Calculations on a Sc<sub>Mg</sub>-Ga<sub>Mg</sub> pair in magnesium oxide (charge -1, spin 1/2, about C2v symmetry, nucleus: O with 5 Mg at 2.04 to 2.15 Å and 1 Ga at 2.19 Å, 4.54 Å from the atom with the most spin, mean of 2 alike) with DFT-HSE06 yield an isotropic ¹⁷O hyperfine coupling a of 10.9 MHz, an axial ¹⁷O hyperfine coupling b (A∥ = a + 2b) of 1.00 MHz, a quadrupole coupling eQVzz/h of ¹⁷O of -0.68 MHz, a field-gradient asymmetry η of 0.06, a net spin on the atom (in its Voronoi cell) of -0.007 electrons and a net s spin on the atom (in its PAW sphere) of -0.001 electrons.
With r2SCAN+rVV10, we obtain for ferroelectric orthorhombic (Pca2_1) Hf<sub>0.5</sub>Zr<sub>0.5</sub>O<sub>2</sub>(111) sandwiched between short-circuited Pt(111) electrodes (6 cation planes thick, ordered alloy, fcc Pt strained to fit the film, abrupt single-domain model, polarization counted from cubic fluorite, with Ta in place of all the outermost cations and 1/2 O added for each outermost cation at its top interface, polarized away from the top interface) (remark: not checked against measurements; an electrode reconstructed) an out-of-plane zero-field polarization of the structure in the film's middle (counted from cubic fluorite) of 36.2 μC/cm², an electric displacement field in the film's middle of 38.1 μC/cm² and an out-of-plane strain in the film's middle (relative to the bulk at the same in-plane lattice) of 0.2 %.
Calculations on the reaction MeOH → OMe* + H* (dissociative adsorption) on bare monoclinic HfO2(-111) (1.31 nm² cell) with r2SCAN+rVV10 yield a highest occupied level of the slab (before the step, relative to vacuum) of -6.86 eV, a lowest unoccupied level of the slab (before the step, relative to vacuum) of -2.34 eV and a change in the cell's outward dipole (at the transition state, from the surface before the step) of 0.15 e Å.
Calculations on a free-standing 0.62 nm thick (010) film of TiSi2 in Fddd (with a the shortest axis and c the longest, 9 atomic layers, both faces Si-terminated and cut 0.72 Å above the next Ti layer, with 4.9 N atoms/nm² adsorbed in an ordered layer on the top face, 300 K, current along [100], by projection on atomic spheres) with DFT-r2SCAN (remark: partly reconstructed from the ideal cut) yield a share of the ballistic conductance (layer 6 from the top, Si) of 3.6 %, a share of the ballistic conductance (layer 7 from the top, Si) of 3.6 %, a share of the ballistic conductance (layer 8 from the top, Ti) of 37.7 % and a share of the ballistic conductance (layer 9 from the top, Si) of 5.9 %.
Calculations on Ti<sub>72</sub>N<sub>18</sub>O<sub>10</sub> in amorphous form (melt-quenched, static structure) with PBEsol + Kubo-Greenwood (remark: the same calculation in r2SCAN missed its lab check on glasses; a learned potential made the glass) yield a residual resistivity of 194 μΩ cm.
Calculations on an O atom (of a hydroxyl; neighbours Ga at 1.91 Å (which has 4 O), Zn at 2.19 Å (4 O), In at 2.37 Å (6 O); H at 0.989 Å; 0.99 Å from the defect) at interstitial H (charge +1; as a hydroxyl; nearest metals Ga at 2.3 Å, Zn at 2.3 Å, Ga at 2.4 Å, Ga at 2.5 Å and In at 2.8 Å) in amorphous oxide with a metal composition of In:Ga:Zn = 1:4:1 with r2SCAN with a full core hole (remark: such values missed their lab check; a learned potential made the glass) yield a shift of the onset of the O K-edge absorption (relative to the same atom without the defect) of 2.00 eV and a shift of the centroid of the O K-edge absorption (relative to the same atom without the defect) of 1.00 eV.
Calculations on Si DB with Si_2O backbonding near the HfO<sub>2</sub>/Si(001) interface (0.4 Å into the Si from interface 1, the upper (001) face of Si against HfO2, total charge -1, reaction: Si-H + H in a bond of the channel → bare Si + H2) with DFT-r2SCAN (remark: one path at one site in one model; the bonds that change differ from those named; the same calculation in HSE06 missed its lab check) yield an energy of the initial state relative to the neutral dangling bond alone, H2 in the gas and an electron at the conduction edge of Si of -0.23 eV, an energy of the transition state relative to the neutral dangling bond alone, H2 in the gas and an electron at the conduction edge of Si of 0.91 eV and an energy of the final state relative to the neutral dangling bond alone, H2 in the gas and an electron at the conduction edge of Si of 0.32 eV.
With HISS, we obtain for a Be<sub>Al</sub> center in aluminum nitride (overall spin moment 1 μB when the defect charge is 0, 0 μB when it is -1) (remark: the carrier changes its orbital on the way; from an extrapolated curve; such barriers missed their lab check, and real ones can be far lower) a classical capture barrier from the configuration-coordinate curves (hole capture at charge -1) of 0.00 eV.
Calculations on Ag migration by the vacancy mechanism in HfC in Fm-3m (on C's site, paired with a vacancy of C) with PBEsol on r2SCAN geometries (remark: the same calculation in r2SCAN missed its lab check) yield an activation energy of diffusion at a fixed vacancy concentration of 3.52 eV.
With LAK on r2SCAN geometries, we obtain for an O atom (bonded to 2 In, 1 Ga and 1 Zn at 1.97 to 2.12 Å) in non-crystalline InGaZnO<sub>4</sub> formed by cooling at 3 kelvin per picosecond (quenched structure 6, no defects) (remark: such values missed their lab check; a learned potential made the glass) a quadrupole coupling C_Q of ¹⁷O of -1.70 MHz.
Calculations on gaseous CoBr(CO) (name: bromo(carbonyl)cobalt) with binary-encounter-Bethe (BEB) theory on G0W0 levels//ωB97X-D3(BJ) (remark: not checked against measurements) yield a total electron-impact ionization cross section at 10 eV of 0.148 Å², a total electron-impact ionization cross section at 12 eV of 0.878 Å², a total electron-impact ionization cross section at 15 eV of 2.21 Å², a total electron-impact ionization cross section at 20 eV of 4.17 Å², a total electron-impact ionization cross section at 30 eV of 7.19 Å² and a total electron-impact ionization cross section at 50 eV of 9.86 Å².
Calculations on interstitial O near the interface of amorphous HfO2 on amorphous Al2O3 (3.1 Å into the amorphous HfO2 from interface 1, bonded to 2 Hf + 1 O at charge +2, bonded to 3 Hf at charge -2) with DFT-HSE06 (remark: one site in one model; the glass itself may hold the carrier; includes a wider rearrangement of the stack; the defect moves or rebonds away from this site; not converged with the cell's size; this method missed its lab check) yield a transition level above valence band of amorphous HfO2 (+2/0) of 0.75 eV, a transition level below conduction band of amorphous HfO2 (+2/0) of 4.80 eV, a transition level above valence band of amorphous Al2O3 (+2/0) of 0.91 eV and a transition level below conduction band of amorphous Al2O3 (+2/0) of 4.52 eV.
Calculations on an O atom (bonded to 3 Ga; 3.64 Å from the defect) at an O vacancy holding one H (charge -1; as H on metal; the missing O was bonded to 3 Ga; nearest metals Ga at 1.9 Å, Ga at 2.0 Å, Ga at 2.2 Å, Ga at 3.0 Å and Ga at 3.2 Å) in amorphous-phase Ga<sub>2</sub>O<sub>3</sub> with LAK on r2SCAN geometries (remark: such values missed their lab check; a learned potential made the glass; metals trap two of the electrons) yield a quadrupole coupling C_Q of ¹⁷O of 4.99 MHz.
Calculations on a P<sub>Si</sub>-Al<sub>Si</sub> pair in zircon-type ZrSiO<sub>4</sub> (charge +1, spin 1/2, about Cs symmetry, nucleus: Si with 4 O at 1.63 Å, 3.32 Å from the atom with the most spin) with DFT-HSE06 (remark: the isotropic part lacks core polarization) yield an isotropic ²⁹Si hyperfine coupling a of 1.44 MHz and an axial ²⁹Si hyperfine coupling b (A∥ = a + 2b) of -0.32 MHz.
Calculations on the ligand transfer F* + AlCl(CH3)2 → Cl* + AlF(CH3)2, which hands Cl to the added Zr atom (originally bonded to 6 F; already with 1 Cl in place of as many F) on (100) surface of β-ZrF<sub>4</sub> with one ZrF<sub>4</sub> unit added (1.54 nm² supercell) with r2SCAN+rVV10 yield a Cl-Zr distance at the transition state (a bond that the reaction forms) of 2.43 Å, a Al-F distance at the transition state (a bond that the reaction forms) of 2.47 Å, a Al-Cl distance at the transition state (a bond that the reaction breaks) of 2.83 Å, a F-Zr distance at the transition state (a bond that the reaction breaks) of 1.93 Å and a lower bound on the transition state's imaginary frequency of 123 cm-1.
Calculations on the conversion of Ru(acac)2(CO)<sub>2</sub>* to co-adsorbed Ru(acac)(CO)<sub>2</sub>* and acac* on Ru(0001) covered beforehand with 23.9 B per nm² (1.59 nm² cell, acac: acetylacetonate) with r2SCAN+rVV10//rev-vdW-DF2 (remark: the same calculation in rev-vdW-DF2 missed its lab check on clean surfaces' barriers; the surface itself rearranges; the search may have missed a lower arrangement of the layer; only an estimate, as no saddle converged; the clean surface's value is doubtful; it binds differently on the clean surface) yield an energy of the transition state less that on the clean surface, both relative to the gas of 2.83 eV.